the reaction RhCl(PF3)2* + Al* → Rh(PF3)2* + AlCl* on Rh(100) by harmonic transition-state theory on optB88-vdW//rev-vdW-DF2 (remark: the same calculation in rev-vdW-DF2 missed its lab check on barriers; a ligand is bound by another atom than usual; the barrier may be far too high, as the path may not begin at the reactant's lowest pose) => log10 of the reverse reaction rate per site in s⁻¹ at unit coverages and 300 °C 4.9
the reaction SiH3F* → SiH2F* + H* on Ni/Si-terminated NiSi(010) (axes b < a < c) by harmonic transition-state theory on rev-vdW-DF2 (remark: this method missed its lab check on barriers; a bond is so stretched that an adsorbate may be little more than its pieces; the barrier may be too low, as DFT didn't follow the whole path) => log10 of the reverse reaction rate per site in s⁻¹ at unit coverages and 300 °C 6.5
the reaction SiH3Cl* → SiH2Cl* + H* on Si-terminated tetragonal WSi2(112) precovered with 18.5 W per nm², 1.24 nm² cell by harmonic transition-state theory on RPBE//rev-vdW-DF2 (remark: an adsorbed state may be short-lived; the surface itself rearranges; the layer rearranges into a higher form than its reference, and a lower one may exist; the layer is metastable; only an estimate, as no saddle converged; may be too fast, as any rise to the separated fragments isn't counted; a reactant or product has no intact minimum) => log10 of the reverse reaction rate per site in s⁻¹ at unit coverages and 300 °C 1.8
the reaction SiHCl3* → SiHCl2* + Cl* on Co/Si-terminated CoSi(100) precovered with 4.3 PF3 per nm², 1.17 nm² cell by harmonic transition-state theory on rev-vdW-DF2 (remark: this method missed its lab check on clean surfaces' barriers; the saddle has no imaginary mode on a rigid slab; an earlier saddle may be higher) => log10 of the reverse reaction rate per site in s⁻¹ at unit coverages and 300 °C -3.6, decadic logarithm of the reactive sticking coefficient at 300 °C in the absence of blocking by the layer -11.8
step AlH(CH3)2Cl* → AlH(CH3)Cl* + CH3* on the θ phase of CuAl2, (101) facet, Al/Cu-terminated by harmonic transition-state theory on optB88-vdW//rev-vdW-DF2 (remark: the same calculation in rev-vdW-DF2 missed its lab check on barriers; the barrier may be far too high, as the path may not begin at the reactant's lowest pose) => log10 of the reverse reaction rate per site in s⁻¹ at unit coverages and 300 °C 5.2
formation of Al(CH3)2* and H* from AlH(CH3)2* on the Al/Sc-terminated Al3Sc(111) slab with I preadsorbed at an areal density of 5.2 nm⁻², supercell area of 1.16 nm² by harmonic transition-state theory on RPBE//rev-vdW-DF2 (remark: the layer rearranges into a higher form than its reference, and a lower one may exist) => log10 of the reverse reaction rate per site in s⁻¹ at unit coverages and 300 °C 10.7
the reaction MoOCl4* + SiI3* → MoOCl3* + SiClI3* on Si-terminated hexagonal MoSi2(10-11) by harmonic transition-state theory on r2SCAN+rVV10//rev-vdW-DF2 (remark: the same calculation in rev-vdW-DF2 missed its lab check on barriers; the surface itself rearranges; the path may rise further; only an estimate, as no saddle converged; further bonds break past the saddle) => log10 of the reverse reaction rate per site in s⁻¹ at unit coverages and 300 °C 1.2
the reaction N2* → 2 N* on Ru(10-15) precovered with 8.9 NH per nm², 1.35 nm² cell by harmonic transition-state theory on optB88-vdW//rev-vdW-DF2 (remark: the same calculation in rev-vdW-DF2 missed its lab check on clean surfaces' barriers; the layer rearranges into a higher form than its reference, and a lower one may exist; the barrier may be too high, as the path starts above the reactants' lowest state) => log10 of the reverse reaction rate per site in s⁻¹ at unit coverages and 300 °C 5.1